With r²SCAN+rVV10, we obtain for the sodium aluminum selenide NaAlSe2 [I4/mcm] a crystallographic density D_x of 3.82 g/cc, a decomposition energy (negative if stable) of 11 meV/atom and a cohesive energy of 3.77 eV/atom.